Calculated properties

crystal, space group, case, functional, remark, result
RuCoNiAl3, "P-3m1, trigonal", P-3m1 order with 100% unlike pairs, TPSS, -, calculated band gap 0.00 eV
Ba4AsCl5, Immm, -, MACE-MPA-0 (machine-learned potential), -, ΔEf -2.28 eV per atom
Ta2Ni5Pd5, "Pmmm, orthorhombic", -3% uniaxial strain along [010], PBEsol, -, volume 13.1 Å3/atom
YAlO2S, "P4mm, tetragonal", "-3.6% biaxial strain in the (001) plane, other dimensions held", TASK, -, threshold energy for strong absorption (10 per micrometer) 5.779 eV; reflectivity at 589 nm 11.40 %; real part of the complex refractive index at 589 nm 2.020; k at 589 nm 0.000; real part of the complex refractive index at 193 nm 2.598; k at 193 nm 0.352
Fe5CoNi, "R3m, rhombohedral", -, MEAM (force field), -, min. optical phonon freq. at Γ (imag. as negative) 49.46 1/cm
SiC2N4, "Pn-3m, cubic", +2% biaxial strain in the (001) plane, WC, doubtful, electron effective mass m* 0.78 m₀
Cu2GaAlO4, "P-3m1, trigonal", -, PBEsol, -, Hill shear modulus 70.71 GPa; Young's modulus (Voigt–Reuss–Hill average) 186.8 GPa; single-crystal elastic constant C11 267.8 GPa; single-crystal elastic constant C12 82.45 GPa; single-crystal elastic constant C13 102.6 GPa
Lu2CCl2, R-3m, at 1 GPa, HSE06+D3, -, calculated band gap 1.73 eV
Hf4ZrN4, "I4/m, tetragonal", -1.5% biaxial strain in the (001) plane, PBEsol, "doubtful: the average over energy may be far from the value at the Fermi level itself, and can even change the other way", D(E) averaged from about 0.2 eV below to about 0.2 eV above EF 0.421 states/eV per atom
Ge3SiC2, "Imm2, orthorhombic", -, r2SCAN, -, ΔEf 0.91 eV per atom
MoReS4, -, "sheet, +3% biaxial strain in its plane", optB88-vdW, -, work function 4.64 eV
Ni6CuAgIn4, "I4/mmm, tetragonal", -, BEEF-vdW, -, volume 15.0 Å3/atom